First-principles data

Hf2Ru5SiB2 (space group P4/mbm, #127) / r²SCAN / average interband contribution to Im(ε) in the 800–2500 nm range 20
La4GeBiS2 (space group P2/m, #10) / r2SCAN+rVV10 / average interband contribution to Im(ε) in the 800–2500 nm range 5.9
CeBeH5 (space group Imm2) / r²SCAN / average interband contribution to Im(ε) in the 800–2500 nm range 3.7
CaRhAsF (space group P4/nmm, #129) / r²SCAN / average interband contribution to Im(ε) in the 800–2500 nm range 6.4
Y2Ni3PtP4 (space group P-4m2, #115) / r²SCAN / average interband contribution to Im(ε) in the 800–2500 nm range 30
Zr2Se (space group P63/mmc) / r²SCAN / average interband contribution to Im(ε) in the 800–2500 nm range 16
Pd4PtCu3 (space group Immm) / r²SCAN / average interband contribution to Im(ε) in the 800–2500 nm range 62
Zr5Ti4Ir4 (space group I4/m, #87) / r²SCAN / average interband contribution to Im(ε) in the 800–2500 nm range 47
Ho3Pd2Ga9 (space group Immm, #71) / r²SCAN / average interband contribution to Im(ε) in the 800–2500 nm range 39
Ti6Sn2C (space group P-3m1) / r²SCAN / average interband contribution to Im(ε) in the 800–2500 nm range 40
EuOs2P2 (space group I4/mmm, #139) / r²SCAN / average interband contribution to Im(ε) in the 800–2500 nm range 21
Rh2GaP (space group P21/c) / r²SCAN / average interband contribution to Im(ε) in the 800–2500 nm range 22
Cu5ZnGa2 (space group P4/mmm, #123) / r²SCAN / average interband contribution to Im(ε) in the 800–2500 nm range 4.9
Sr2ZnSnN (space group P2_1/m, #11) / r2SCAN+rVV10 / average interband contribution to Im(ε) in the 800–2500 nm range 6.1
Sc3Ru3AsP2 (space group P-62m, #189) / r²SCAN / average interband contribution to Im(ε) in the 800–2500 nm range 15
Ba2CuGa5 (space group Cmcm) / r²SCAN / average interband contribution to Im(ε) in the 800–2500 nm range 24
ScCo2AlC (space group Cmcm, #63) / r²SCAN / average interband contribution to Im(ε) in the 800–2500 nm range 27
YHf2B6 (space group P6/mmm) / r²SCAN / average interband contribution to Im(ε) in the 800–2500 nm range 7.0
SrZrPd6 (space group P4/mmm, #123) / r²SCAN / average interband contribution to Im(ε) in the 800–2500 nm range 13
PtIn7GeO8 (space group F-43m, #216) / r²SCAN / average interband contribution to Im(ε) in the 800–2500 nm range 0.26
Mg2Ir2In (space group P4/mbm, #127) / r²SCAN / average interband contribution to Im(ε) in the 800–2500 nm range 9.5
Sc3Ru3Sn2Si (space group P-62m, #189) / r²SCAN / average interband contribution to Im(ε) in the 800–2500 nm range 18
ordered RhIn0.5Ga0.5 (space group P4/mmm, #123) / r²SCAN / average interband contribution to Im(ε) in the 800–2500 nm range 20
LaScPt2Si2 (space group P-3m1, #164) / r²SCAN / average interband contribution to Im(ε) in the 800–2500 nm range 19